Calculated properties

Ni2CoNbSi5 (Imm2) was studied in PET-OMat-S (machine-learned potential) (remark: without LO-TO splitting), where its highest zone-center phonon equals 378 cm-1.
Within HSE06 hybrid DFT, ordered Cd0.5Hg0.5Se0.5Te0.5 (Pmm2) ((010)-plane biaxial strain: +3%, cell clamped out of plane) is found to have a theoretical smallest direct gap of 0.281 eV.
Within WC, MgTiO3 (Cmcm) (on the lattice of MgSiO3) is found to have a hole mass (harmonic mean over directions) of 0.732 m_e.
Within DFT (PBEsol), AlFe2Ti (P4/mmm) is found to have a formation energy of -0.4 eV/atom.
Within r2SCAN meta-GGA, Ag3Pd3CaSr2Ba3 (C2) (under biaxial strain of +2% in the (100) plane) is found to have a longest distance from Ca to its first shell of neighbours of 3.662 Å and a strain normal to the (100) plane of -1.336 %.
Ni2BaSb2 (I4/mmm) was studied in HSE06 hybrid DFT, where its density of states within about 0.2 eV of the Fermi level equals 0.370 states/eV per atom.
PtCs2C6N6 (P-31m) was studied in sX-LDA, where its theoretical band gap equals 6.9 eV.
Within HSE06+D3, PbH3Br (Cmc21) is found to have a lowest optical phonon at the zone centre (negative if imaginary) of 24.86 cm⁻¹.
NbCs3O4 (Imm2) (under biaxial strain of +1.5% in the (001) plane) was studied in vdW-DF, where its energy relative to the unstrained cell equals 1.574 meV/atom and its mean in-plane stress, positive in tension equals 0.583 GPa.
L12 SnNi3 (Pm-3m) ((001)-plane biaxial strain: +1%, cell clamped out of plane) was studied in r2SCAN meta-GGA, where its mean Fermi velocity equals 1.483 10⁵ m/s, its energy relative to the unstrained cell equals 2.891 meV/atom and its mean in-plane stress, positive in tension equals 3.896 GPa.
InSc2Se (P63/mmc) was studied in HSE06 hybrid DFT, where its density of states within about 0.2 eV of the Fermi level equals 0.414 states/eV per atom.
Within PET-OMat-S (machine-learned potential), CoCeSb2 (P4/nmm) ((110)-plane biaxial strain: +1.6%, cell clamped out of plane) is found to have an energy relative to the unstrained cell of 5.672 meV/atom and a mean in-plane stress, positive in tension of 2.364 GPa.